Computed values

Compound; Space group; Method; Average volume per atom [Å3/atom]
Nb3V2Tl; Cmmm; DFT (r2SCAN); 17.2